DFT results

dissociative electron attachment to gas-phase GaH2(OH) producing GaH2⁻ and OH by CCSD(T)//ωB97X-D3(BJ) (remark: not checked against measurements) → minimum energy thermochemically required for the reaction at 0 K 3.48 eV
BH2OH* dissociation into BH2* and OH* on Mo(321) by r2SCAN+rVV10//rev-vdW-DF2 (remark: the same calculation in rev-vdW-DF2 missed its lab check) → activation energy from the adsorbed reactant 0.31 eV, apparent activation energy relative to the gas-phase reactant -2.04 eV
amorphous InGaZnO4, Zn atom (bonded to 4 O; 3.68 Å from the defect) at interstitial H (charge +1; as a hydroxyl; nearest metals Ga at 2.4 Å, In at 2.5 Å, In at 2.7 Å, In at 2.9 Å and In at 3.0 Å) by HSE06 on r2SCAN geometries (remark: such values missed their lab check; a learned potential made the glass) → electric quadrupole interaction constant C_Q(⁶⁷Zn) 34.8 MHz
gas-phase dissociative electron attachment e⁻ + MoCpMe(CO) → MoCp(CO)⁻ + CH3 by r2SCAN-D4//ωB97X-D3(BJ) (remark: not checked against measurements; a ground state's spin is unsure) → minimum energy thermochemically required for the reaction at 0 K 1.47 eV
reaction C2H5* → CH3* + CH2* on Ru/Si-terminated CsCl-type RuSi(110) by optB88-vdW//rev-vdW-DF2 (remark: not checked against measurements) → reaction energy at infinite separation of the adsorbed species 0.85 eV
Ta2N (P-3m1), randomly placed N vacancies, 3.0 per 100 lattice sites, or 9% of the N sites by PBEsol → typical nearest-neighbor distance d(N–N) 3.05 angstrom, typical d_NN(N→Ta) 2.15 angstrom, typical nearest-neighbor distance d(Ta–Ta) 2.94 angstrom
adsorbate-free Si(100) with buckled Si-Si dimers in a p(2×2) arrangement, surface Si atom (bonded to 3 Si, and to Ti of the adsorbate; 0.1 Å below the adsorbate-free surface's top heavy atom; one of 2 alike) beside intact adsorbed Ti(NMe2)4, adsorbed at an areal density of 0.85/nm² by r2SCAN ΔSCF on r2SCAN+rVV10 geometries (remark: its lab check passed, but had no case like this; partly dissociated, with a bond stretched by over 18%) → Si 2p3/2 binding energy (referenced to the vacuum level of the adsorbate-free surface, calibrated to one measured line) 103.63 eV, Si 2p3/2 chemical shift referenced to the substrate's own Si 2p3/2 line -0.62 eV, initial-state contribution to the Si 2p3/2 core-level shift relative to the substrate peak -0.53 eV, Si 2p3/2 core-level shift from the substrate line (final-state part only) -0.09 eV
otherwise H-covered Si(001)-2×1, reaction Cl* + H* → HCl(g) (recombinative desorption) at the two atoms of one dimer (Si-Cl and Ge-H), 2.36 nm² cell by r2SCAN+rVV10 (remark: not checked against measurements) → net reaction energy to the desorbed, separated products 2.70 eV
gas-phase reaction Si(CH3)3(OH) → Si(CH3)2(OH) + CH3 by a collision-limit estimate on ωB97M(2)//PBE0-D3(BJ) with Lindemann falloff (remark: not checked against measurements) → log10(k_max / s⁻¹) at 300 °C in 100 Pa N2, with k_max an upper bound on the rate constant -17.4
β-Si3N4(0001) with 6.0 NH2 and 6.0 NH per nm², etch step (*N)2(*NH)SiF + ClF3(g) → (*N)2SiF2 + *NH(ClF2) (ClF3 breaking the Si-N back bond (to *NH)), 1.50 nm² cell by r2SCAN+rVV10 (remark: not checked against measurements) → energy of reaction, separated reactants to product 1.40 eV
reaction Ru(EtCp)(dmpd)* → Ru(EtCp)* + dmpd* on Ru(0001) precovered with 5.0 H per nm², 1.59 nm² cell, dmpd: 2,4-dimethylpentadienyl by rev-vdW-DF2 (remark: the search may have missed a lower arrangement of the layer; DFT didn't follow the whole path) → TS Ru···C distance (bond cleavage) 2.16 angstrom, imaginary frequency of the transition state (magnitude, rigid slab) 146 cm-1, q_Bader(ads) at the TS 0.10 e, zero-point energy contribution to the forward activation barrier -0.10 eV
gaseous NHF⁺, singlet, cation of: fluorohydridonitrogen by PBE0-D3(BJ)//ωB97X-D3(BJ) (remark: a ground state's spin is unsure) → singlet-to-triplet electronic energy change 0.06 eV